DFT results

Crystal & Space group & Functional & Mean electron mass [m_e] \\
\hline
Hg$_2$BrF & Cm & r2SCAN+rVV10 & 0.58 \\
PbCdO3 & R-3 & r2SCAN & 0.13 \\
KSrP & Pnma & r2SCAN+rVV10 & 0.27 \\
ZnSnSi$_4$O$_{10}$ & P4/ncc & r2SCAN & 7.30 \\
K$_4$Nb$_2$S$_{11}$ & Pca2$_1$ & r2SCAN+rVV10 & 2.50 \\
orthorhombic PdSe$_2$ & - & HSE06 with spin–orbit coupling & 0.37 \\
AcZnIO6 & P312 & r2SCAN & 0.57 \\
Na$_3$MnF$_7$ & Cm & r2SCAN+U & 8.30 \\
MgP$_2$O$_6$ & C2/c & r2SCAN & 0.52 \\
Cs2BaBe2F8 & R-3m & r2SCAN & 0.52 \\
C$_{16}$H$_{10}$BrNO$_2$ & P$\bar{1}$ & r2SCAN+rVV10 & 5.50 \\
Ho$_3$(SeO$_3$)$_4$F & P6$_3$mc & r2SCAN & 9.60 \\
Fr$_3$H$_2$I & P$\bar{3}$m1 & r2SCAN+rVV10 & 0.45 \\
Cs$_4$AsF & C2/c & r2SCAN+rVV10 & 0.23 \\
Ba2SnIr3O12 & C2 & r2SCAN & 2.90 \\
K$_2$TlLaO$_4$ & P2/m & r2SCAN & 0.39 \\
AgMnIO$_6$ & P312 & r2SCAN & 0.90 \\
C16H24Mn2N2O10 & P-1 & r2SCAN+rVV10 & 4.40 \\
SnH$_2$F$_2$ & P2$_1$ & r2SCAN+rVV10 & 0.69 \\
Rb$_2$KScBr$_6$ & C2/m & r2SCAN+rVV10 & 6.80 \\
Rb$_2$CeSnS$_4$ & P2/m & r2SCAN+rVV10 & 16.00 \\
C$_{14}$H$_{12}$Cl$_4$Sn & C2/c & r2SCAN+rVV10 & 3.60 \\
Ag$_3$Ni$_2$F$_7$ & I4/mmm & r2SCAN+U & 0.48 \\
K$_2$CaYbP$_2$ & P$\bar{4}$m2 & r2SCAN+rVV10 & 0.64 \\
Na$_2$TcI$_8$ & C2/m & r2SCAN+rVV10 & 13.00 \\
LiMnIrH$_6$ & F$\bar{4}$3m & r2SCAN & 0.79 \\
K$_3$TlBe$_2$F$_8$ & P$\bar{3}$m1 & r2SCAN & 1.40 \\
C15H14BrN3O2S & P-1 & r2SCAN+rVV10 & 5.10 \\
Ba3Hf2O7 & I4/mmm & r2SCAN & 0.68 \\
PtS$_2$ & Fd$\bar{3}$m & r2SCAN & 0.44 \\
Rb$_4$SeS & R$\bar{3}$m & r2SCAN+rVV10 & 0.35 \\
CsCuTe & C2/m & r2SCAN+rVV10 & 0.46 \\